Calculated properties

* 2H-NbSe2 (P63/mmc): GFN1-xTB (tight binding) (remark: without LO-TO splitting) highest-frequency Γ mode without LO–TO splitting 268 cm⁻¹
* Ti3CoRh2 (P4/mmm): PET-OMat-S (machine-learned potential) (remark: without LO-TO splitting) highest-frequency Γ mode without LO–TO splitting 270 cm⁻¹
* BaCu4As2 (Cmmm), 10 GPa: r2SCAN meta-GGA (remark: without LO-TO splitting) highest-frequency Γ mode without LO–TO splitting 285 cm⁻¹
* Sr2CaAu (Amm2): DFT (PBEsol) (remark: without LO-TO splitting) highest-frequency Γ mode without LO–TO splitting 157 cm⁻¹
* Co6Zn3Si2Ge (Cmmm): SevenNet-0 (machine-learned potential) (remark: without LO-TO splitting) highest-frequency Γ mode without LO–TO splitting 355 cm⁻¹
* Y2Se3 (Fddd), cell parameters taken from Y2S3: HSE06 hybrid DFT (remark: without LO-TO splitting) highest-frequency Γ mode without LO–TO splitting 256 cm⁻¹
* K2PbCl6 (P-3m1): HSE06 hybrid DFT (remark: without LO-TO splitting) highest-frequency Γ mode without LO–TO splitting 284 cm⁻¹
* B2PSb (P-4m2): DFT (PBEsol) (remark: without LO-TO splitting) highest-frequency Γ mode without LO–TO splitting 704 cm⁻¹
* Be2CdZn2S5 (R3m), 8 GPa: DFT (PBEsol) (remark: without LO-TO splitting) highest-frequency Γ mode without LO–TO splitting 673 cm⁻¹
* rocksalt ScS (Fm-3m), uniaxial [110] strain of +1.2%: r2SCAN meta-GGA (remark: without LO-TO splitting) highest-frequency Γ mode without LO–TO splitting 318 cm⁻¹
* KAuF4 (I4/mcm): DFT (PBEsol) (remark: without LO-TO splitting) highest-frequency Γ mode without LO–TO splitting 581 cm⁻¹
* Ag5Sn (P-62m), +2% (0001) biaxial strain: PET-OMat-S (machine-learned potential) (remark: without LO-TO splitting) highest-frequency Γ mode without LO–TO splitting 145 cm⁻¹
* stannite Cu2ZnGeSe4 (I-42m), uniaxial [100] strain of -1.2%: DFT-LDA (remark: without LO-TO splitting) highest-frequency Γ mode without LO–TO splitting 267 cm⁻¹
* rocksalt ZrN: DFT (PBEsol) (remark: without LO-TO splitting) highest-frequency Γ mode without LO–TO splitting 501 cm⁻¹
* Ag3TiRh4 (P4/mmm): PET-OMAD-S (machine-learned potential) (remark: without LO-TO splitting) highest-frequency Γ mode without LO–TO splitting 236 cm⁻¹
* ordered Si0.875Ge0.125 (I-42m): r2SCAN meta-GGA (remark: without LO-TO splitting) highest-frequency Γ mode without LO–TO splitting 510 cm⁻¹